formula	symmetry	case	theory	remark	result
rhombohedral GeSb2Te4	-	Te vacancy diffusion, ion charge: -2, path: the easiest	HSE06 on a learned potential's paths	-	migration energy ΔEm 1.13 eV
hexagonal SmMgIn	P-62m, hexagonal	migration of the In interstitial, path: the easiest	r2SCAN on a learned potential's paths	-	migration energy ΔEm 0.60 eV
GaN	-	migration of the Hf interstitial, q=+4	hybrid DFT (HSE06)	In r2SCAN a form with the displaced host atom further from the guest, or the host further rearranged, lies up to 0.2 eV below the lowest compact form	migration energy in the (0 0 1) plane 1.70 eV
tetragonal SrTiO3	I4/mcm, tetragonal	migration of the Br interstitial, q=-1	DFT (r2SCAN)	r2SCAN's barrier changed by +0.34 eV from the smaller supercell to the larger, so it may not be converged in the cell's size	3D migration energy barrier Em 1.95 eV
zinc blende BAs	F-43m, cubic	migration of the S interstitial, q=0	DFT (r2SCAN)	-	3D migration energy barrier Em 1.01 eV
tetragonal Bi2O3	P-421c, tetragonal	Bi vacancy diffusion, ion charge: 3, path: the easiest	HSE06 on a learned potential's paths	-	migration energy ΔEm 0.91 eV
Si3N4	P63/m	H migration by the interstitial mechanism, β-phase, charge +1	DFT (r2SCAN)	-	barrier to migration in the [0 0 1] direction 1.22 eV; upper limit on E_mig for 3D diffusion 1.82 eV
zircon-type ZrSiO4	-	diffusion of the N_O-V_O complex, q=-1	DFT (r2SCAN)	At the highest saddle the closed shell isn't the lowest electronic state; this method missed its lab check	energy barrier for migration in three dimensions 4.07 eV